First-principles data

Task: estimate the r²SCAN+rVV10 result for a 3-atom Ni cluster on Si(111), with one H on each top Si atom (lowest form found, including any reaction with the surface) (remark: this method missed its lab check; an atom lies within the surface; includes the cost of raising sunken adatoms to the surface; it reacts with the surface, and a lower structure may well be missing).
Answer: binding energy per atom relative to isolated adatoms (positive = bound) -0.01 eV

Task: estimate the transition-state theory on ωB97M(2)//PBE0-D3(BJ) result for the gas-phase reaction BiPh3 + H2O → BiPh2(OH) + C6H6 (remark: not checked against measurements; the barrier from the reactants' complex may be much higher).
Answer: lg(k′/s⁻¹) at 200 °C and 100 Pa coreactant partial pressure, pseudo-first-order -13.3, lg(k′/s⁻¹) at 300 °C and 100 Pa coreactant partial pressure, pseudo-first-order -10.6 and lg(k′/s⁻¹) at 400 °C and 100 Pa coreactant partial pressure, pseudo-first-order -8.6